DFT results

According to OFR2, Ti₆FeRuRh₄ [I4/mmm] (remark: doubtful: it includes the strain energy of another functional's geometry) has an excess enthalpy over a mechanical mixture of P4/mmm Ti₃FeRh₂ and P4/mmm Ti₃RuRh₂ of 5.466 meV atom⁻¹.